[PBEsol] LaCuIrGe2 in I-4m2, (100) surface, 8.3 Å film: specific surface energy = 1.24 J/m²
[HSE06] Hf2RhZn in P4/mmm, (110) surface, 9.3 Å film (remark: doubtful: it includes the strain energy of another functional's geometry): specific surface energy = 1.71 J/m²
[SevenNet-0 (machine-learned potential)] Co3Ni2 in R-3m, (11-20) surface, 3.7 Å film: specific surface energy = 2.44 J/m²
[r²SCAN+rVV10+SOC] (1 1 0)-oriented orthorhombic CaPtAs surface in Pmc2_1, no. 26, 11.7 Å thick film (remark: doubtful: it includes the strain energy of another functional's geometry): specific surface energy = 1.38 J/m²
[HISS] ScCuGe in P-62m, (10-10) surface, 22.3 Å film (remark: doubtful: it includes the strain energy of another functional's geometry): specific surface energy = 1.82 J/m²
[HSE06] Au5Ag4 in I4/mmm, (100) surface, 13.0 Å film (remark: doubtful: it includes the strain energy of another functional's geometry): specific surface energy = 1.01 J/m²
[PBEsol] VMo8 in I4/mmm, (100) surface, 9.3 Å film: specific surface energy = 3.60 J/m²
[r2SCAN] (11-20)-oriented hexagonal LaZnSi surface in P6_3/mmc, no. 194, 6.3 Å thick film: specific surface energy = 1.35 J/m²
[optPBE-vdW] (1 1 0)-oriented orthorhombic BaCa3Ge2 surface in Pmc2_1, no. 26, 4.3 Å thick film (remark: doubtful: it includes the strain energy of another functional's geometry): specific surface energy = 0.69 J/m²
[r²SCAN+rVV10] (1 0 0)-oriented orthorhombic ScAlTa2O8 surface in Cmmm, no. 65, 9.7 Å thick film: specific surface energy = 2.74 J/m²
[SG4] (1 1 0)-oriented cubic TiAuZn2 surface in Fm-3m, no. 225, 8.7 Å thick film (remark: doubtful: it includes the strain energy of another functional's geometry): specific surface energy = 1.42 J/m²
[rev-vdW-DF2] (11-20)-oriented trigonal LaAlSi2 surface in P-3m1, no. 164, 4.2 Å thick film (remark: doubtful: it includes the strain energy of another functional's geometry): specific surface energy = 1.13 J/m²
[HSE06] (1 0 0)-oriented orthorhombic Mg2CdS2Se surface in Cmc2_1, no. 36, 18.5 Å thick film: specific surface energy = 0.55 J/m²
[PET-OMAD-S (machine-learned potential)] (0 0 1)-oriented tetragonal SrZnCl4 surface in I4_1/a, no. 88, 3.6 Å thick film: specific surface energy = 0.20 J/m²
[PET-OMat-S (machine-learned potential)] (10-10)-oriented hexagonal Sc3PtGa5 surface in P-62m, no. 189, 11.4 Å thick film: specific surface energy = 1.29 J/m²
[AM05] (11-20)-oriented hexagonal WMo3Ru4 surface in P-6m2, no. 187, 6.9 Å thick film (remark: doubtful: it includes the strain energy of another functional's geometry): specific surface energy = 3.22 J/m²
[HSE06] (1 0 0)-oriented tetragonal Mg2CdZn2Te5 surface in I-4m2, no. 119, 8.9 Å thick film: specific surface energy = 0.28 J/m²
[PBEsol] (11-20)-oriented hexagonal Y4ZnC2Bi surface in P-6m2, no. 187, 5.4 Å thick film: specific surface energy = 1.30 J/m²
[r²SCAN+rVV10] (0 1 0)-oriented monoclinic Co2P2O7 surface in P2_1/c, no. 14, 14.5 Å thick film (remark: not the ground state): specific surface energy = 0.85 J/m²
[PET-OMat-S (machine-learned potential)] Pd8Zn2As in Immm, (001) surface, 6.6 Å film: specific surface energy = 1.20 J/m²
[r²SCAN+SOC] (1 0 0)-oriented tetragonal LaAu2Ag2 surface in I4/mmm, no. 139, 10.0 Å thick film: specific surface energy = 1.10 J/m²
[r²SCAN+rVV10] (11-20)-oriented trigonal CrMoCN surface in P-3m1, no. 164, 4.1 Å thick film (remark: doubtful: it includes the strain energy of another functional's geometry): specific surface energy = 3.41 J/m²
[r2SCAN] Sr3Au4Al2 in C2/m, (010) surface, 9.1 Å film: specific surface energy = 0.87 J/m²
[HSEsol] Co2ZnAl3 in P4/mmm, (101) surface, 10.9 Å film (remark: doubtful: it includes the strain energy of another functional's geometry): specific surface energy = 2.00 J/m²